DFT results

Within MACE-MPA-0 (machine-learned potential), Ba2SnNbO6 (Fm-3m) is found to have an enthalpy of formation of -2.60 eV/atom.

Within HSE06+D3(BJ), Sr$_{2}$SCl$_{2}$ (P$\bar{3}$m1, trigonal) is found to have an enthalpy of formation of -2.65 eV/atom.